DFT results

Formula & Symmetry & System & Theory & Remark & Result \\
\hline
(10$\bar{1}$0)-oriented hexagonal intermetallic MgCo$_2$ surface & No. 194 & 12.3 Å film & PBEsol & - & mean distance to the nearest neighbour 2.447 Å; distance between the film's outermost nuclei 11.04 Å; shortest distance between two atoms 2.278 Å \\
(010)-oriented monoclinic Ge1 Si1 W1 surface & No. 8 & 4.6 Å film & PBEsol & - & mean distance to the nearest neighbour 2.532 Å; distance between the film's outermost nuclei 3.597 Å; shortest distance between two atoms 2.495 Å \\
GaAlP2 & Pmc21 & (010) surface, 20.0 Å film & PBEsol & - & mean distance to the nearest neighbour 2.341 Å; distance between the film's outermost nuclei 18.21 Å; shortest distance between two atoms 2.265 Å \\
CuSeS & Pca21 & (100) surface, 12.0 Å film & PBE & - & mean distance to the nearest neighbour 2.284 Å; distance between the film's outermost nuclei 10.35 Å; shortest distance between two atoms 2.213 Å \\
trigonal tantalum molybdenum nitride (TaMoN$_2$) & No. 164 & (10$\bar{1}$0) facet, 7.5 Å film & PBE & - & mean distance to the nearest neighbour 2.136 Å; distance between the film's outermost nuclei 6.283 Å; shortest distance between two atoms 2.097 Å \\
Nb2O5 & Pbam & - & r2SCAN & doubtful & mean distance to the nearest neighbour 1.848 Å; lattice constant a 5.505 Å; lattice constant b 12.30 Å \\
LaAuO2 & R-3m & (11-20) surface, 7.8 Å film & PBE & - & mean distance to the nearest neighbour 2.088 Å; distance between the film's outermost nuclei 5.592 Å \\
(110)-oriented tetragonal intermetallic MnCo$_3$ surface & No. 123 & 5.9 Å film & PBEsol & - & mean distance to the nearest neighbour 2.361 Å; distance between the film's outermost nuclei 4.178 Å; shortest distance between two atoms 2.321 Å \\
(100)-oriented orthorhombic ordered Si$_{1.5}$Ge$_{0.5}$C surface & No. 44 & 8.0 Å film & PBEsol & - & mean distance to the nearest neighbour 1.954 Å; distance between the film's outermost nuclei 7.934 Å; shortest distance between two atoms 1.806 Å \\
(010)-oriented monoclinic ordered In$_{0.75}$Al$_{0.25}$P$_{0.5}$As$_{0.5}$ surface & No. 8 & 6.2 Å film & PBEsol & - & mean distance to the nearest neighbour 2.478 Å; distance between the film's outermost nuclei 4.837 Å; shortest distance between two atoms 2.334 Å \\
(100)-oriented orthorhombic ordered Ta$_{0.5}$Nb$_{0.5}$ surface & No. 65 & 9.8 Å film & PBEsol & - & mean distance to the nearest neighbour 2.756 Å; distance between the film's outermost nuclei 7.892 Å; shortest distance between two atoms 2.709 Å \\
MoReNi4 & C2/m & (100) surface, 15.3 Å film & PBE & - & mean distance to the nearest neighbour 2.521 Å; distance between the film's outermost nuclei 13.84 Å; shortest distance between two atoms 2.493 Å \\